Calculated properties

Calculations on KLaO2 (space group R-3m) with LDA yield a mean electron mass of 0.76 m_e.
Calculations on SrBi2O6 (space group P-31m) with DD-RSH-CAM+SOC yield a calculated smallest direct gap of 4.427 eV.
With MS0, we obtain for Au2In2S3Se (space group C2) (remark: doubtful) a hole mass (harmonic mean over directions) of 1.511 m_e.
With GW (G₀W₀@LDA), we obtain for Cs3PS3 (space group R3m) a calculated smallest direct gap of 3.916 eV.
Calculations on magnesium oxide (MgO) (uniaxially strained by +1% along [111]) with PET-OMat-S (machine-learned potential) yield an energy relative to the unstrained cell of 0.983 meV/atom and a uniaxial stress, positive in tension of 3.240 GPa.
Calculations on tellurobismuthite (bismuth telluride) (uniaxially strained by -1.5% along [11-20]) with HSE06+D3(BJ) yield a lowest optical phonon at the zone centre (negative if imaginary) of 44.08 cm⁻¹.
Calculations on Y2B2O4SeS (space group Cm) with SevenNet-l3i5 (machine-learned potential) yield a transverse speed of sound in a polycrystal of 2.445 km/s and an elastic Debye temperature of 303.7 K.
Calculations on Mg3Lu (space group Fm-3m) with r2SCAN (remark: without LO-TO splitting) yield a top optical phonon of 248 cm-1.
Calculations on RbCrS2 (space group R3m) with PBEsol+SOC yield a net moment of 0.75 μB/atom.
Calculations on Cs4Pt2S2TeSe (space group Cm) (at p = 6 GPa) with r2SCAN yield a longest distance from Se to its first shell of neighbours of 2.470 Å and a change in volume of -13.78 %.
Calculations on BeHg3Te2S2 (space group Cmm2) with PBEsol yield a volume of 26.3 Å³/atom.
Calculations on Hf6N2O (space group P-31m) with HISS (remark: without LO-TO splitting) yield a top optical phonon of 534 cm-1.
With r2SCAN+SOC, we obtain for Pt2CuZn (space group I4/mmm) a density of states within about 0.2 eV of the Fermi level of 0.361 states/eV per atom and a mean Fermi velocity of 7.448 10⁵ m/s.
Calculations on CaAg2GeS4 (space group I222) with SevenNet-0 (machine-learned potential) (remark: without LO-TO splitting) yield a top optical phonon of 349 cm-1.
Calculations on CaZn2Se3 (space group P3m1) with PBEsol yield a mean electron mass of 0.13 m_e.
With DD-PBE0, we obtain for ScAl3N4 (space group Amm2) a calculated smallest direct gap of 4.603 eV.